Simulation summary

Mn5NiS8 (space group I-4m2), Ti substituting for Mn (6-fold site), 1 in 10 by r²SCAN (remark: doubtful: it includes the strain energy of another functional's geometry) → ΔE_sub -1.96 eV
HgS3Te2Zn4(010) surface (space group Cm), thickness t = 6.1 Å by HISS → electron affinity χ 3.43 eV
In3La3Rh2 (space group P-62m) by HSE06 → density of states within about 0.2 eV of the Fermi energy 0.562 states/eV per atom
Zr2NbAg, (110) film, about 7 Å thick by WC → density of states within about 0.2 eV of the Fermi energy 1.407 states/eV per atom